Calculated properties

tetragonal Cd₂₉In₂Se₂₄S₈ (110) surface (P-42m, #111) by r2SCAN+rVV10 (remark: may be polar) => surface formation energy 0.55 J/m²
GdRuO4 (C2/c) by DFT-r2SCAN => modulus of rigidity (G) 76 GPa, modulus of elasticity 197 GPa
monoclinic LaTaO4 (P21/c) by evGW0 from r2SCAN => minimum vertical QP gap in eigenvalue-only self-consistent GW with fixed W (evGW0) 5.97 eV
tetragonal ordered Ba₀.₅Sr₂.₅Al₁₀Si₂ (001) surface (P4/mmm, #123), terminated at a different atomic plane by DFT-r2SCAN => surface formation energy 0.79 J/m²
Pb2LuTaO6 (Pnma) by r2SCAN+rVV10 => mean atomic volume 14.4 Å³ per atom
orthorhombic BaSrCdTe₃ (Pnma, #62) by DFT-HSE06 => calculated E_g 2.33 eV
orthorhombic LiZnSnSbO₆ (010) surface (Pnn2, #34), atoms: as cut by band alignment in G0W0 (on r2SCAN's bands) => ionization energy (G0W0) 10.33 eV, electron affinity χ at the G_0W_0 level 5.90 eV
rhombohedral Ti₈C₄N (R-3m, #166) by DFT-r2SCAN => calculated E_g 0.00 eV